| formula | symmetry | system | theory | remark | result |
|---|---|---|---|---|---|
| Zn7Ir3(100) slab | C2/m, no. 12 | 20.0 Å film | r2SCAN+SOC | - | N(E) within ~0.2 eV of EF 0.319 states/eV per atom |
| Zn7Ru9Sb8 | Fm-3m, no. 225 | substitutional In impurity at the Zn site (8-fold site), 1 in 7 | rev-vdW-DF2 | doubtful: it includes the strain energy of another functional's geometry | substitution energy 0.9 eV |
| AgAuMn(110) slab | I4mm, no. 107 | 11.8 Å film | HSEsol | - | spin polarization P close to the Fermi level -20.39 %; maximum local spin moment 4.595 μB |
| RhMn3 | - | (111) thin film, about 8 Å thick, with Ir for the outermost Mn | HSEsol | - | calculated VBM–CBM gap 0.0 eV |
| GaIn2P2Sb | I-4m2, no. 119 | substitutional Zn impurity at the In site, 1 in 10 | DFT-r2SCAN | - | unit-cell parameter a 4.144 angstrom; c 18.23 angstrom; doped-site bond distance d_avg, averaged over the 4 nearest neighbours 2.502 angstrom; change in cell volume per atom -1.935 % |
| AgAuZr2 | P4mm, no. 99 | neutral C in an interstitial position, 32-atom cell, from the pure elements | r2SCAN+SOC | doubtful: it includes the strain energy of another functional's geometry | E_f 0.5 eV |
| cubic GaMo4S8 | - | - | DFT-r2SCAN | - | spin polarization P close to the Fermi level -29.15 %; maximum local spin moment 0.191 μB |
| ZnPtHfMg(110) slab | F-43m, no. 216 | 6.8 Å film | DFT-PBEsol | - | N(E) within ~0.2 eV of EF 0.720 states/eV per atom |
| SnZn2Pd4Ge | P4/mmm, no. 123 | - | DFT (LDA) | - | N(E) within ~0.4 eV of EF 0.380 states/eV per atom |
| Ga2Co5Fe | I4/mmm, no. 139 | substitutional Al impurity at the Ga site, 1 in 8 | PET-OMat-S (machine-learned potential) | - | substitution energy -0.6 eV |
| Mo2TiS5Se | - | two-dimensional (2D) nanosheet | DFT (LDA) | doubtful | electron affinity 6.1 eV |
| SrAu5Zn | I-4m2 | - | DFT-PBEsol | - | N(E) within ~0.2 eV of EF 0.400 states/eV per atom; Hill shear modulus 30.23 GPa; polycrystalline Young's modulus (Hill) 83.64 GPa; elastic stiffness coefficient c11 153.6 GPa; elastic stiffness coefficient c12 119.7 GPa; elastic stiffness coefficient c13 78.72 GPa |
| CoScCs2Br6 | P-3m1, no. 164 | - | AM05 | - | maximum local spin moment 1.896 μB |
| Hg3CdSe4 | I-42m, no. 121 | substitutional Zn impurity at the Cd site, 1 in 4 | r2SCAN+SOC | doubtful: it includes the strain energy of another functional's geometry | substitution energy -0.1 eV |
| Ni3PdB2(110) slab | Fmm2, no. 42 | 7.5 Å film | DFT-HSE06 | doubtful: it includes the strain energy of another functional's geometry | E_surf 1.8 J m-2 |
| CuNiZrSi2(100) slab | I-4m2, no. 119 | 3.7 Å film | r2SCAN+rVV10 | - | N(E) within ~0.2 eV of EF 0.478 states/eV per atom |